## Fe₅B₃ (I4/mcm)
GGA-PBEsol results
plasma energy (carriers by spin, majority): 2.3 eV
states at Fermi level (carriers by spin, majority): 0.28 per eV per atom
electron phonon coupling lambda (carriers by spin, majority): 0.36
transport electron phonon coupling (carriers by spin, majority): 0.38
plasma energy (carriers by spin, minority): 2.8 eV
states at Fermi level (carriers by spin, minority): 0.58 per eV per atom

## Y3MgRh4 (R-3m)
r²SCAN results
plasma energy: 5.0 eV
root mean square Fermi speed: 0.73 ×10⁶ m/s
coupling weighted logarithmic mean phonon energy: 13 meV
coupling weighted root mean square phonon energy: 17 meV
lambda times mean square phonon energy: 38 meV²
phonon energy below which half of lambda lies: 14 meV

## TbCu₄Al₈ (I4/mmm)
r²SCAN results
plasma energy (a): 4.5 eV
plasma energy (c): 4.7 eV

## Nd₂Ni₇P₄ (Pmn2₁)
GGA-PBEsol results
plasma energy (a): 2.2 eV
plasma energy (b): 1.6 eV
plasma energy (c): 2.1 eV

## Mg5Ga2 (Ibam)
r²SCAN results
plasma energy: 5.1 eV
root mean square Fermi speed: 0.78 ×10⁶ m/s
states of both spins at Fermi level: 0.33 per eV per atom
electron phonon coupling lambda: 0.40
transport electron phonon coupling: 0.38
phonon energy below which half of the transport coupling lies: 15 meV

## YRhGe₂ (Immm)
r²SCAN results
plasma energy: 3.2 eV
root mean square Fermi speed: 0.56 ×10⁶ m/s
coupling weighted logarithmic mean phonon energy: 14 meV
coupling weighted root mean square phonon energy: 16 meV
lambda times mean square phonon energy: 88 meV²
phonon energy below which half of lambda lies: 13 meV

## LaPdAu4 (P-6m2)
r²SCAN results
plasma energy (a): 3.8 eV
plasma energy (c): 6.0 eV

## Gd₅Fe₂B₆ (R3̄m)
GGA-PBEsol results
plasma energy (carriers by spin, majority): 1.9 eV
states at Fermi level (carriers by spin, majority): 0.27 per eV per atom
electron phonon coupling lambda (carriers by spin, majority): 0.38
transport electron phonon coupling (carriers by spin, majority): 0.37
plasma energy (carriers by spin, minority): 1.0 eV
electron phonon coupling lambda (carriers by spin, minority): 0.13